With HSE, we obtain for GaB2NSb2 in P3m1, trigonal (remark: doubtful: it includes the strain energy of another functional's geometry) an enthalpy of formation of 0.17 eV atom⁻¹.

With r²SCAN, we obtain for VSi2 in Fddd, orthorhombic a lattice parameter along the a axis of 4.507 Å, a unit cell dimension b of 7.959 Å, a lattice constant c of 8.365 Å, a density of 4.742 g/cm3, an average distance from each atom to its closest neighbor of 2.454 Å and a minimum first-shell distance around V of 2.480 Å. When VSi2 (P6222) is measured, the density is 4.6 g/cm³ (300 K).

With PET-OMat-S (machine-learned potential), we obtain for BeMg3SeTe3 in Cm, monoclinic an enthalpy of formation of -0.79 eV atom⁻¹.

With HSE12s, we obtain for Pb3MoO6 in R-3, rhombohedral a cell volume per atom of 16.3 Å3/atom.